Simulation summary

| formula | symmetry | case | theory | result |
|---|---|---|---|---|
| ZrSeTe | P3m1 | -1.2% biaxial strain in the (0001) plane | optB88-vdW | average DOS within approximately ±0.2 eV of the Fermi level 0.241 states/eV per atom |
| TaRu | P4/mmm | -1.5% uniaxial strain along [001] | SG4 | average DOS within approximately ±0.2 eV of the Fermi level 0.985 states/eV per atom; average electron speed at the Fermi level 4.794 10⁵ m/s; total energy per atom referenced to zero strain 2.208 meV per atom; tension-positive uniaxial stress -3.146 GPa |
| ordered W0.5Mo0.5N | P-6m2 | on the lattice of NbMoN2 | DFT (r2SCAN) | average DOS within approximately ±0.2 eV of the Fermi level 0.536 states/eV per atom; average electron speed at the Fermi level 6.054 10⁵ m/s; Voigt–Reuss–Hill shear modulus 145.1 GPa; VRH Young's modulus 379.6 GPa; elastic tensor component C44 91.19 GPa; Poisson's ratio (Voigt–Reuss–Hill average) 0.308 |
| ordered In0.5GaAl0.5PN | P2 | +2% uniaxial strain along [010] | DFT (PBEsol) | average DOS within approximately ±0.2 eV of the Fermi level 0.101 states/eV per atom; total energy per atom referenced to zero strain 1.791 meV per atom; tension-positive uniaxial stress 1.780 GPa |